When Sc5FrS8 (C2/m) is calculated with DFT (r2SCAN), the mean Bader basin volume (Fr) is 38.7 Å³, the mean Bader basin volume (Sc) is 10.2 Å³ and the mean Bader basin volume (S) is 29.6 Å³.
When ThRbBS4 (P21/m) is calculated with DFT (r2SCAN), the mean Bader basin volume (Rb) is 28.7 Å³, the mean Bader basin volume (Th) is 20.3 Å³, the mean Bader basin volume (B) is 3.9 Å³ and the mean Bader basin volume (S) is 29.3 Å³.
We ran DFT (r2SCAN) on Sn3AuY3 (C2/m) and found that its mean Bader basin volume (Y) is 17.7 Å³, its mean Bader basin volume (Au) is 28.2 Å³ and its mean Bader basin volume (Sn) is 32.8 Å³.
When IrLa4 (Cmce) is calculated with DFT (r2SCAN), the mean Bader basin volume (La) is 36.0 Å³ and the mean Bader basin volume (Ir) is 36.4 Å³.
We ran DFT (r2SCAN) on Zn2PtLaSi (Imm2) and found that its mean Bader basin volume (La) is 21.4 Å³, its mean Bader basin volume (Pt) is 24.3 Å³, its mean Bader basin volume (Zn) is 15.4 Å³ and its mean Bader basin volume (Si) is 17.2 Å³.
When BaMgMnF7 (P21/c) is calculated with r²SCAN+U, the mean Bader basin volume (Ba) is 23.4 Å³, the mean Bader basin volume (Mg) is 4.5 Å³, the mean Bader basin volume (Mn) is 7.5 Å³ and the mean Bader basin volume (F) is 13.6 Å³.
We ran DFT (r2SCAN) on Ga2Zn15Sc2 (R-3m) and found that its mean Bader basin volume (Sc) is 12.8 Å³, its mean Bader basin volume (Zn) is 15.1 Å³ and its mean Bader basin volume (Ga) is 17.6 Å³.
When AgNa2Cs3F9 (P-3m1) is calculated with DFT (r2SCAN), the mean Bader basin volume (Cs) is 32.4 Å³, the mean Bader basin volume (Na) is 8.3 Å³, the mean Bader basin volume (Ag) is 11.2 Å³ and the mean Bader basin volume (F) is 15.7 Å³.
When FeLaGeN (P4/nmm) is calculated with DFT (r2SCAN), the mean Bader basin volume (La) is 19.8 Å³, the mean Bader basin volume (Fe) is 13.6 Å³, the mean Bader basin volume (Ge) is 17.4 Å³ and the mean Bader basin volume (N) is 14.9 Å³.
When Ti2C (Fd-3m) is calculated with DFT (r2SCAN), the mean Bader basin volume (Ti) is 13.2 Å³ and the mean Bader basin volume (C) is 13.7 Å³.
When Ni4CaAsP2 (P4/mmm) is calculated with DFT (r2SCAN), the mean Bader basin volume (Ca) is 11.8 Å³, the mean Bader basin volume (Ni) is 12.1 Å³, the mean Bader basin volume (As) is 15.9 Å³ and the mean Bader basin volume (P) is 17.1 Å³.
When In3Cu2Y (P6/mmm) is calculated with DFT (r2SCAN), the mean Bader basin volume (Y) is 19.1 Å³, the mean Bader basin volume (Cu) is 16.9 Å³ and the mean Bader basin volume (In) is 23.1 Å³.
When Fe3Li9O2F14 (P-1) is calculated with r²SCAN+U, the mean Bader basin volume (Li) is 3.0 Å³, the mean Bader basin volume (Fe) is 7.4 Å³, the mean Bader basin volume (O) is 15.4 Å³ and the mean Bader basin volume (F) is 14.5 Å³.
When C12H9AuCl3N3 (P-1) is calculated with r²SCAN+rVV10, the mean Bader basin volume (Au) is 19.3 Å³, the mean Bader basin volume (C) is 10.2 Å³, the mean Bader basin volume (N) is 12.1 Å³, the mean Bader basin volume (H) is 6.2 Å³ and the mean Bader basin volume (Cl) is 31.0 Å³.
We ran DFT (r2SCAN) on Mo2Ta3Ti (P4/mmm) and found that its mean Bader basin volume (Ti) is 11.9 Å³, its mean Bader basin volume (Ta) is 18.0 Å³ and its mean Bader basin volume (Mo) is 18.0 Å³.
We ran DFT (r2SCAN) on Sn2Au2Ca (P4/nmm) and found that its mean Bader basin volume (Ca) is 15.9 Å³, its mean Bader basin volume (Au) is 28.4 Å³ and its mean Bader basin volume (Sn) is 24.3 Å³.
We ran r²SCAN+rVV10 on ScAgTlCl6 (C2) and found that its mean Bader basin volume (Tl) is 31.1 Å³, its mean Bader basin volume (Ag) is 17.1 Å³, its mean Bader basin volume (Sc) is 9.7 Å³ and its mean Bader basin volume (Cl) is 31.6 Å³.
When Am2O2(SO4) (C2/c) is calculated with DFT (r2SCAN), the mean Bader basin volume (Am) is 17.6 Å³, the mean Bader basin volume (S) is 3.3 Å³ and the mean Bader basin volume (O) is 12.9 Å³.
When Ga2PdMgLa (Imm2) is calculated with DFT (r2SCAN), the mean Bader basin volume (La) is 23.4 Å³, the mean Bader basin volume (Mg) is 6.7 Å³, the mean Bader basin volume (Pd) is 27.6 Å³ and the mean Bader basin volume (Ga) is 23.4 Å³.
When PuNa5O5 (C2/m) is calculated with r²SCAN+U, the mean Bader basin volume (Na) is 8.9 Å³, the mean Bader basin volume (Pu) is 15.2 Å³ and the mean Bader basin volume (O) is 18.3 Å³.
We ran DFT (r2SCAN) on GaRhRu2Sc4 (R-3m) and found that its mean Bader basin volume (Sc) is 10.4 Å³, its mean Bader basin volume (Ru) is 24.6 Å³, its mean Bader basin volume (Rh) is 23.1 Å³ and its mean Bader basin volume (Ga) is 21.0 Å³.
When In5ZnLa6 (Cmmm) is calculated with DFT (r2SCAN), the mean Bader basin volume (La) is 26.4 Å³, the mean Bader basin volume (Zn) is 28.5 Å³ and the mean Bader basin volume (In) is 35.7 Å³.
When AlPbBrCl4 (C2/m) is calculated with r²SCAN+rVV10, the mean Bader basin volume (Pb) is 25.3 Å³, the mean Bader basin volume (Al) is 4.6 Å³, the mean Bader basin volume (Br) is 40.7 Å³ and the mean Bader basin volume (Cl) is 35.6 Å³.
When InPd4Ti3 (Pmma) is calculated with DFT (r2SCAN), the mean Bader basin volume (Ti) is 10.8 Å³, the mean Bader basin volume (Pd) is 19.7 Å³ and the mean Bader basin volume (In) is 16.7 Å³.
When RbKGa3 (I4/mmm) is calculated with DFT (r2SCAN), the mean Bader basin volume (Rb) is 28.8 Å³, the mean Bader basin volume (K) is 24.1 Å³ and the mean Bader basin volume (Ga) is 29.8 Å³.
We ran DFT (r2SCAN) on bcc platinum and found that its mean Bader basin volume (Pt) is 15.5 Å³.
When Pt3SrP (Cmcm) is calculated with DFT (r2SCAN), the mean Bader basin volume (Sr) is 16.1 Å³, the mean Bader basin volume (Pt) is 20.8 Å³ and the mean Bader basin volume (P) is 13.6 Å³.
When GaFe2Sr3O9 (P-3m1) is calculated with r²SCAN+U, the mean Bader basin volume (Sr) is 15.0 Å³, the mean Bader basin volume (Fe) is 6.5 Å³, the mean Bader basin volume (Ga) is 6.6 Å³ and the mean Bader basin volume (O) is 11.8 Å³.
When RhTl2NaF6 (Fm-3m) is calculated with DFT (r2SCAN), the mean Bader basin volume (Na) is 7.6 Å³, the mean Bader basin volume (Tl) is 26.3 Å³, the mean Bader basin volume (Rh) is 11.4 Å³ and the mean Bader basin volume (F) is 13.5 Å³.
When Bi2CaSr3O9 (P-1) is calculated with DFT (r2SCAN), the mean Bader basin volume (Sr) is 17.2 Å³, the mean Bader basin volume (Ca) is 11.1 Å³, the mean Bader basin volume (Bi) is 12.6 Å³ and the mean Bader basin volume (O) is 15.0 Å³.
When UGaBaO5 (C2/c) is calculated with r²SCAN+U, the mean Bader basin volume (Ba) is 24.9 Å³, the mean Bader basin volume (Ga) is 9.5 Å³, the mean Bader basin volume (U) is 15.4 Å³ and the mean Bader basin volume (O) is 16.2 Å³.
When Pt2Ni13 (P-1) is calculated with DFT (r2SCAN), the mean Bader basin volume (Ni) is 10.8 Å³ and the mean Bader basin volume (Pt) is 17.5 Å³.